| crystal | symmetry | method | calculated E_g (direct) [eV] |
|---|---|---|---|
| Li₂WO₄ | I4̄2d, No. 122 | PBE | 4.94 |